V₃C₂ (P4/mbm) by DFT-PBEsol → single-crystal elastic constant C33 538.4 GPa, single-crystal elastic constant C44 198.2 GPa, highest zone-center phonon frequency of the computed cell 613.5 cm-1, VRH Poisson's ratio 0.241, longitudinal sound velocity vl (polycrystalline) 9.339 km s⁻¹, shear sound speed (polycrystalline) 5.455 km s⁻¹
Y3Si4 (Cmcm) by DFT-HSE06 → incompressibility 81 GPa
Y₈S₇ (I4/mmm), neutral yttrium monovacancy (V_Y) (site 3 of 3), 30-site supercell, μ_S at the S-rich limit by DFT-r2SCAN → E_form -2.62 eV
Zn8S4Se3Te (Pmm2), neutral Zn vacancy (site 5 of 5), 32-atom cell, from the pure elements by DFT-HSE06 (remark: doubtful: it includes the strain energy of another functional's geometry) → E_form 4.55 eV
Pb₂TiNbO₆ (P4/mmm), zirconium substitutional on titanium (Zr_Ti), site fraction 1/4 by rev-vdW-DF2 (remark: doubtful: it includes the strain energy of another functional's geometry) → substitution energy -0.47 eV
Cd₃Tl₂Sb₃ (P-1), gallium substitutional on cadmium (Ga_Cd) (3-fold site), site fraction 1/12 by DFT-r2SCAN → unit-cell edge length a 4.935 angstrom, unit-cell edge length b 9.057 angstrom, c 11.96 angstrom, mean dopant-site bond length (CN = 3) 2.819 angstrom, volume change per atom -0.504 %
MgPb₂SnS₄ (P-1), zinc substitutional on magnesium (Zn_Mg), site fraction 1/4 by r2SCAN+SOC (remark: doubtful: the cells may differ in a second way, such as a distortion that only some of them made, so their differences needn't come from the stated change) → substitution energy 1.61 eV
corundum-type Ti2O3 (R-3c), Sn substituting for Ti, 1 in 16 by DFT-PBEsol → substitution energy 5.32 eV
Sc₅RuAl₄(110) surface (P4/mmm), 9.3 Å slab by DFT-r2SCAN → computed band gap 0.00 eV
WMoS₂Te₂, neutral sulfur-on-tellurium antisite defect (S_Te) (next to 2 Mo and 1 W) in a sheet, supercell size: 36 atoms by DFT-r2SCAN (remark: doubtful) → EA 3.42 eV
In₂PSb (P-1), neutral phosphorus-on-indium antisite defect (P_In) (next to 1 P and 4 Sb), supercell size: 36 atoms by DFT-r2SCAN → density of states N(E) averaged over approximately EF ± 0.4 eV 0.265 states/eV per atom
Sr₂Pd₄CuGa₃ (P-4m2) by MS-B86bl → density of states N(E) averaged over approximately EF ± 0.4 eV 0.468 states/eV per atom
Hf2VS3Se3 (Cm), sheet, 2 layers by HSE06+D3(BJ) (remark: doubtful) → computed band gap 0.39 eV
LaPtCu₄ (P-6m2), nickel substitutional on platinum (Ni_Pt), site fraction 1/6 by DFT-HSE06 → substitution energy 1.47 eV
Ga₂B₅P₆Sb (R3m), neutral boron monovacancy (V_B) (site 5 of 5), supercell size: 42 atoms by DFT-PBEsol (remark: doubtful: a label or description may not fit the structure that was computed) → density of states N(E) averaged over approximately EF ± 0.4 eV 0.119 states/eV per atom
CrAlSe₃ (P2₁/m), isolated sheet, 2-layer stack by DFT-HSE06 → average electron effective mass 0.92 m0
FrLiPo (P4/nmm), Na substituting for Li, 1 in 8 by DFT-PBEsol → computed largest gap near EF 1.164 eV, computed HOMO-LUMO energy gap ΔEHL 1.164 eV
2H-tantalum disulphide, lanthanum substitutional on tantalum (La_Ta), site fraction 1/8 by HISS (remark: doubtful: the cells may differ in a second way, such as a distortion that only some of them made, so their differences needn't come from the stated change) → density of states N(E) averaged over approximately EF ± 0.4 eV 0.221 states/eV per atom
Mg2LaPd2 (I4/mmm), (100) surface, 4.1 Å film by DFT-r2SCAN → computed band gap 0.00 eV
Sc₃PtGa₅(10-10) surface (P-62m), 5.7 Å slab by DFT-HSE06 → work function 3.96 eV
Pt₂NiCu₃, slab model of the (001) surface, about 11 Å thick, orientation given in the ordered crystal's axes, with iron in place of the outermost copper by DFT-HSE06 (remark: doubtful) → work function 4.69 eV
Hf₂PtGe₂(010) surface (C2/m), 4.0 Å slab by DFT-HSE06 → work function 4.31 eV
Sn₂Ge₃ (Cm), neutral germanium monovacancy (V_Ge) (next to 3 Ge and 1 Sn), 30-site supercell, μ_Sn at the Sn-rich limit by WC (remark: doubtful: it includes the strain energy of another functional's geometry) → E_form 0.77 eV
HfPd₉Bi₂ (P4/mmm), neutral bismuth self-interstitial (Biᵢ), supercell size: 24 atoms, reference: pure elements by optPBE-vdW (remark: doubtful: it includes the strain energy of another functional's geometry) → E_form 4.27 eV